With r²SCAN with HSE06 band edges, we obtain for N at the O position (N_O) in AlGa3O6 (P-1) (most favourable growth environment for this defect, position 2i, (x, y, z) = (0.45, 0.35, 0.94)) (remark: further charges may be stable) a formation energy at the VBM for charge state 0 of 3.06 eV and a formation energy at the VBM for charge state -1 of 4.99 eV.

With r²SCAN+rVV10, we obtain for NbTa2S6 (C2/m) a single-layer thickness (outermost atoms, center to center) of 3.14 Å, a centre-to-centre layer separation in the crystal of 6.08 Å and a shortest interlayer contact of 3.49 Å.

With r2SCAN, we obtain for Cl migration by the interstitial mechanism in InP (F-43m) (zinc-blende, charge +1) a 3D migration barrier of 1.12 eV.

With r2SCAN, we obtain for BiTa7O19 (P-6c2) a ΔHf of -2.95 eV/atom.

Calculations on WHoB4(010) (Pbam) (top layer B, then B and Ho, from the bulk band edges) with r2SCAN (remark: 4f levels left out) yield a VBM depth below vacuum of 4.54 eV.

With r²SCAN with HSE06 band edges, we obtain for a native O interstitial (O_i) in TaAlO4 (Pbcn) a luminescence band width at 300 K for capture of a hole by the defect with charge -2 of 0.71 eV.

With r2SCAN, we obtain for F on O's site next to Ge on Al's site in α-Al2O3 (R-3c) a (+2/0) CTL above the VBM of 3.80 eV.

Calculations on a chemically disordered alloy of CdSi0.875Ge0.125As2 (I-42d) with r²SCAN+rVV10 yield a ⟨dNN(Ge–As)⟩ of 2.43 Å and a ⟨dNN(Si–As)⟩ of 2.36 Å.

Calculations on ZrY6O12(10-11) (R-3) (top layer O, then O and Y) with r2SCAN yield a site-projected magnetic moment of the outermost O atoms of 0.82 μB.

With r²SCAN with HSE06 band edges, we obtain for Li on Sr's site in tetragonal SrHfO3 (I4/mcm) (in the growth that favours it most) (remark: The perfect crystal gains by a distortion that a defect or a carrier set off in another calculation, so it is probably unstable at 0 K, and these numbers are for the undistorted form) a formation energy for EF in the middle of the band gap of 0.19 eV.

Calculations on W2NdRbO8(001) (C2/c) (top layer O, then O and O) with r2SCAN yield a surface formation energy of 0.67 J m-2.

Calculations on TcAg2Cl6 (R-3) with r²SCAN+rVV10 yield an exfoliation energy E_exf with the layer frozen at its bulk geometry of 32.2 meV Å⁻², a centre-to-centre layer separation in the crystal of 5.56 Å and a shortest interlayer contact of 3.13 Å.

Calculations on C at the O position (C_O) in InO (I4/mmm) with r²SCAN with HSE06 band edges yield a (+3/+2) CTL above the VBM of 0.05 eV and a (+3/+2) CTL below the CBM of 1.58 eV.

With r2SCAN, we obtain for the (111) surface of Ru2NbAl (Fm-3m) (ending in Al over Ru) a work function of 4.84 eV.

With r²SCAN+U+rVV10, we obtain for Co2Tl3F7 (C2) a nearest-neighbour Co–F distance of 2.01 Å and a nearest-neighbour Tl–F distance of 2.69 Å.

With HSE06, we obtain for Mg at the Cu position (Mg_Cu) in CuNa2H3 (Cmce) (remark: further charges may be stable) a (+1/−1) CTL above the VBM of 2.63 eV and a (+1/−1) CTL below the CBM of 1.02 eV.